DFT results

crystal, symmetry, case, theory, remark, result, experiment
MgO (magnesium monoxide), -, "(001) face, 4.2 Å film", SevenNet-l3i5+D3(BJ) (machine-learned potential), -, surface energy 1.30 J/m2, "surface energy = 1.2 J/m² ((001) face, extrapolated to 0 K, cleavage or contact angle)"
HfGeZrTiO8, No. 3, -, MACE-MPA-0 (machine-learned potential), -, formation energy -3.01 eV/atom, -
ScBi2SbTe6, No. 8, "freestanding sheet, 1 layer", HSE06 hybrid DFT, doubtful, ionization energy 5.30 eV, -
AlVO4 (aluminium orthovanadate), No. 119, "(100) face, 3.7 Å film", DFT-LDA, doubtful: it includes the strain energy of another functional's geometry, surface energy 0.49 J/m2, -
Fe7Co, No. 229, "nickel at the cobalt position (Ni_Co), 1 in 4", GGA-PBEsol, -, lattice constant a 5.595 Å; mean distance from the doped site to its 8 nearest neighbours 2.438 Å; change in volume per atom 0.122 %, -
Sc3YAl2N6, No. 5, "tin at the aluminum position (Sn_Al) (6-fold site), 1 in 6", optB88-vdW, doubtful: it includes the strain energy of another functional's geometry, substitution energy 3.52 eV, -
chalcopyrite AgGaSe2, I-42d, -, GGA-PBEsol, -, highest zone-centre vibration of the computed cell 242.8 cm⁻¹, -
Hf3TiC2N2, No. 99, "neutral vacant carbon site (Va_C) (next to 5 Hf and 1 Ti), 32-atom cell", r²SCAN+SOC, -, density of states within about 0.4 eV of the Fermi level 0.296 states/eV per atom, -